Computed values

Compound; System; Functional; Remark; Solute binding energy at the most stable site relative to an interstitial site in bulk Si, negative if bound [eV]
interstitial As at the Σ5 (310)[001] symmetric tilt grain boundary in diamond-cubic Si; charge 0, one solute atom per 0.94 nm²; HSE06; not checked against measurements; -1.53